First-principles data

Compound  Space group  Theory  Remark  Total magnetic moment per atom [Bohr magnetons per atom]  expt.
Sc2AlN3  Pnma  r2SCAN meta-GGA  -  0.00  -
Ni4SbAs3  P21/m  r2SCAN meta-GGA  -  0.00  -
Ca4Zn2NiO2S5  C2/m  r2SCAN meta-GGA  the magnetic order is undecided  0.00  -
CdSn5Sb2  I-42m  r2SCAN+rVV10  -  0.00  -
Mn2SiO5  I4_1/a  r2SCAN meta-GGA  -  0.00  -
Ti4Cr2AlSn  I-42d  r2SCAN meta-GGA  -  0.11  -
CuAlW2N4  Pnnm  r2SCAN meta-GGA  -  0.00  -
MgW2O6  C2/m  r2SCAN+U  the magnetic order is undecided  0.22  -
Mn2HfSe4  Cmmm  r2SCAN+rVV10  -  0.00  -
CaTi4O8  P-1  r2SCAN+U  -  0.00  -
YPd3Bi3  Cmcm  r2SCAN+rVV10  -  0.00  -
InAlN2  Pca2_1  r2SCAN meta-GGA  -  0.00  -
PtGaTaTe5  P-3  r2SCAN+rVV10  -  0.00  -
Na3FeF6  P21/c  r2SCAN meta-GGA  the magnetic order is undecided  0.00  -
BC3N  P3m1  r2SCAN meta-GGA  -  0.00  -
LiGe2P3  Cmc2_1  HSE06 hybrid DFT  -  0.00  -
Nb3C3Sb  P4/mmm  r2SCAN meta-GGA  -  0.00  -
MnGa2Si3  Cmmm  r2SCAN meta-GGA  the magnetic order is undecided  0.00  -
La2Mn2ThP2O4  I4/mmm  HSE06 hybrid DFT  -  0.00  -
MgBeTe2  I-42d  r2SCAN+rVV10  -  0.00  -
MnOs2O6  C2/m  r2SCAN meta-GGA  -  0.00  -
NaLiCuOF2  P21/m  r2SCAN meta-GGA  -  0.00  -
Co3Ag3Sb4  P4/mmm  r2SCAN+rVV10  the magnetic order is undecided  0.00  -
AlZrMoS5  R3m  r2SCAN+rVV10  the magnetic order is undecided  0.02  -
Ti4CO2  I4/mmm  r2SCAN+rVV10  -  0.00  -
Cu2ZnMn(AsO4)2  Pmma  r2SCAN+U  -  0.00  -
PdSn  P6_3/mmc  r2SCAN meta-GGA  -  0.00  -
BaFeN  Cmcm  r2SCAN meta-GGA  -  0.00  -
MgZn3Te4  I-42m  HSE06 hybrid DFT  -  0.00  -
Cu6ZnSn  P-6m2  r2SCAN meta-GGA  -  0.00  -
ZnGeSb2  P2_1/c  r2SCAN+rVV10  -  0.00  -
inverse spinel CuFe2O4  Imma  r2SCAN+U  -  0.14  CuFe2O4 (inverse spinel, Fd-3m): saturation moment per atom 0.186 μB